Simulation summary

1. Cl3Cr2F3, Co-for-Cr substitution in a sheet, 12.5% Co doping: PBE+U (remark: doubtful) electron affinity 6.69 eV
2. Zr2SSe2Te (P3m1), I substituting for Te (site 2 of 2), 1 in 8: r²SCAN+D3(BJ) substitution energy -0.81 eV
3. SiC (P63mc), neutral Cu interstitial, under +3.6% of biaxial strain in the (0001) plane, 32-atom cell, Si-rich: revPBE (remark: doubtful: it includes the strain energy of another functional's geometry) defect formation energy 5.59 eV
4. rhombohedral GeTe, neutral antisite Ge on the Te sublattice, 32-atom supercell, Ge-rich conditions: PBEsol (remark: doubtful: it includes the strain energy of another functional's geometry) defect formation energy 1.49 eV
5. ordered Hf0.5Zr0.25Ti0.25O2 (Pm), neutral O vacancy (next to 1 Hf, 3 O and 2 Ti), relative to the pure elements, supercell of 24 atoms: PBEsol defect formation energy 4.99 eV
6. Ag2Au (P-3m1): revPBE calculated band gap 0.00 eV
7. ordered PdTe0.5S1.5 (Pc): PBEsol density 6.173 g/cm³, mean distance to the nearest neighbour 2.271 Å, lattice constant a 7.116 Å, lattice constant b 5.685 Å, lattice constant c 5.808 Å, β of the conventional cell 91.31 °
8. perovskite F3KMg, Zn-for-Mg substitution, site fraction 1/7: MACE-MPA-0 (machine-learned potential) substitution energy 3.64 eV
9. CoGe3Hf3Pd2(010) slab (Amm2), 11.8 Å thick: r2SCAN surface energy 2.10 J/m2
10. MoN2Nb (P6_3/mmc): PBE (remark: without LO-TO splitting) top optical phonon 600 cm-1
11. bcc Fe(001) slab (Im-3m), 14.2 Å thick: EAM (force field) surface energy 1.69 J/m2; vs experiment: Fe (bcc, Im-3m): mean surface energy 2.1 J/m²
12. Al2Ga4NP5 (C2), Si-for-Al substitution, site fraction 1/6: PBEsol substitution energy 1.35 eV